Computed values

| compound | system | functional | remark | result |
|---|---|---|---|---|
| isolated system of one neutral magnesium atom and one neutral potassium atom | lowest-energy state found, zero impact parameter, as a function of c.m. collision energy | scalar-relativistic LDA | not checked against measurements | distance of closest approach at 1000 eV 0.4136 Å; distance of closest approach at 3000 eV 0.2509 Å |
| underdense amorphous InGaZnO4 of density 4.75 g/cm³ | O atom (neighbours Ga at 1.81 Å (which has 4 O), In at 2.12 Å (6 O), In at 2.15 Å (6 O); 1.58 Å from the defect) at an O vacancy (charge +2; the missing O was bonded to 3 In and 1 Ga; nearest metals In at 2.0 Å, Ga at 2.2 Å, In at 2.4 Å, In at 2.8 Å and Zn at 3.5 Å) | r2SCAN ΔSCF | not checked against measurements; a learned potential made the glass; without the cell's charged background, about 0.2 eV higher per unit of positive charge | O 1s core-level binding energy shift relative to the O average in the defect-free film -0.29 eV |
| amorphous In-Ga-Zn-O (In:Ga:Zn = 3:2:1) | O atom (bonded to 2 In and 2 Ga; 3.64 Å from the defect) at an O vacancy (charge +2; the missing O was bonded to 2 In and 1 Ga; nearest metals In at 2.2 Å, Ga at 2.3 Å, In at 2.6 Å, In at 3.0 Å and Ga at 3.4 Å) | DFT-r2SCAN | such values missed their lab check; a learned potential made the glass | ¹⁷O quadrupole coupling constant (C_Q) 3.03 MHz; η (EFG) 0.89 |
| quartz-type GeO2 | carbon interstitial (C_i) | DD-RSH-CAM | a further charge may be stable; a lower state may be missing; this method missed its lab check | max. stable charge state q 4 e; minimum stable charge state 0.00 e |
| a-SiO2 slab with 4.1 surface OH per nm² | tetrakis(ethylmethylamido)hafnium adsorbed, cell footprint 1.45 nm², gas pressure set to 10 Pa | transition-state theory on HSE06-D3(BJ)//r2SCAN+rVV10 | not checked against measurements; one patch of a glass that a learned potential made; the slab has a lower form | log10(equilibrium coverage) of the molecularly adsorbed species at 250 °C, as a fraction of sites and with reactions neglected -4.5 |
| unsupported 6-cation-layer HfO2 (100) slab cleaved from the centrosymmetric orthorhombic Pbcn phase | orientation referred to a 4.9 Å × 5.7 Å × 5.2 Å cell, in-plane strain ε_xx = ε_yy = -1.5%, uncovered faces | one-shot HSE06 on r2SCAN+rVV10 orbitals and geometries | not checked against measurements; the k-mesh can miss a band edge | mean ionization potential (IP) of the top and bottom surfaces 8.36 eV; electron affinity averaged over both surfaces 2.89 eV; computed electronic band gap (counting any surface states) 5.47 eV |
| (001) facet of CuCl2 | top Cu atom (originally bonded to 4 Cl) carrying 2 N2H4, A = 1.67 nm² per surface cell | r2SCAN+rVV10 | a lower magnetic state may exist; a state may be metastable | Cu Bader charge 1.00 e; overall QTAIM (Bader) charge of the ligands 0.50 e; distance the Cu atom is displaced outwards 2.68 Å; shortest bond distance from the Cu atom to the surface 2.31 Å; number of surface atoms still bonded to the Cu atom 2 |
| the reaction Ru(tmm)(CO)3* + O* → Ru(tmm)(CO)2* + CO2* on Ru(0001) precovered with 10.1 O per nm² | 1.59 nm² cell, tmm: trimethylenemethane | r2SCAN+rVV10//rev-vdW-DF2 | the same calculation in rev-vdW-DF2 missed its lab check on clean surfaces' barriers; the barrier may be far too high, as the path may not begin at the reactant's lowest pose; the barrier may be too low, as DFT didn't follow the whole path; DFT didn't follow the whole path | activation energy relative to the separately adsorbed reactants 1.88 eV |